DFT results

| Formula | Space group | Case | Functional | Remark | Result |
|---|---|---|---|---|---|
| trigonal BiClNb | P3m1 | 2D sheet, 3 layers | rev-vdW-DF2 | doubtful | work function 4.15 eV |
| hexagonal dihafnium sulfide (101̄0) | P6₃/mmc | 11.6 Å film | PBEsol | - | surface energy γ 2.25 J/m2 |
| cubic actinium | Fm3̄m | - | PBEsol+SOC | - | density of states N(E) averaged over approximately E_F ± 0.4 eV 1.666 states/eV per atom |
| rhombohedral ordered Mg₀.₅Hg₀.₅Te (112̄0) | R3m | 9.2 Å film | PBEsol | - | E_vac − E_VBM 5.38 eV |
| As2Se3 | - | S substituting for Se (site 3 of 3) in a sheet, 1 in 18 | HSE06 | - | calculated widest band gap in the vicinity of the Fermi level 1.151 eV; calculated energy separation between the highest filled and lowest empty states 1.151 eV |
| monoclinic BiS₃Sb₃Te₃ | Cm | neutral S vacancy (V_S) (next to 2 Bi), 30-atom cell | PBE+D3(BJ) | - | average displacement of first-nearest-neighbor atoms away from the defect site -0.135 Å; largest host-atom relaxation distance 0.145 Å |
| rhombohedral As₂PbSe₂Te₂ | R3̄m | - | r2SCAN+rVV10 | - | calculated E_g^dir 0.338 eV |
| rhombohedral GeS₂Sb₂Te₂ | R3m | 2D sheet, 1 layer | TPSS | - | calculated band-gap energy 0.44 eV |
| tetragonal Au₃Pd (100) | I4/mmm | 8.1 Å film | PBEsol | - | work function 5.30 eV |
| orthorhombic In₂NP (110) | Pmc2₁ | 16.6 Å film | PBEsol | - | avg. NN distance r_NN 2.232 Å; slab thickness between the outermost nuclei 15.32 Å; shortest interatomic contact 2.030 Å |
| monoclinic InN₄SbSr₂ | C2/m | - | PBE | - | heat of formation -0.12 eV atom⁻¹ |
| trigonal CrN₃Ti₂ | P3̄m1 | substitutional Sn impurity at the Ti site (Sn_Ti), 1 in 8 | PBEsol | - | density of states N(E) averaged over approximately E_F ± 0.4 eV 0.434 states/eV per atom; near-E_F spin polarization -4.41 %; net spin magnetic moment per cell 6.68 μ_B; largest atomic spin magnetic moment 2.004 μ_B |